Task: estimate the r²SCAN result for trigonal TaRu2P2 [P-3m1].
Answer: volume 15 Å³ per atom

Q: What does PBEsol give for rhombohedral Ga2B2P3Sb [R3m]?
A: The volume is 17 Å³ per atom.

Task: estimate the r²SCAN result for W3RuS4 [P-1].
Answer: volume 16 Å³ per atom

Task: estimate the PBEsol result for perovskite TlMnF3.
Answer: volume 15 Å³ per atom

Q: What does HSE06 give for Y3GaO6 [Cmc21]?
A: The volume is 13 Å³ per atom.

Q: What does r²SCAN give for hexagonal ScAgO2 [P63/mmc]?
A: The volume is 14 Å³ per atom.

Q: What does r²SCAN give for monoclinic IrNTe [P21/c]?
A: The volume is 16 Å³ per atom.

Task: estimate the optB88-vdW result for monoclinic TaPtS4 [P2/m].
Answer: volume 20 Å³ per atom

Q: What does PET-OMat-S (machine-learned potential) give for full-Heusler ZrCo2Ga [Fm-3m] (+1% biaxial strain in the (001) plane)?
A: The volume is 14 Å³ per atom.

Task: estimate the r²SCAN result for trigonal Nb3WTi2C6 [P-3m1].
Answer: volume 11 Å³ per atom

Task: estimate the r²SCAN result for monoclinic ordered AlP0.25As0.25Sb0.5 [Cm] (+3% [001] uniaxial strain).
Answer: volume 26 Å³ per atom

Task: estimate the PBE+U result for tetragonal GdFe9Ga4B [I4/mcm].
Answer: volume 14 Å³ per atom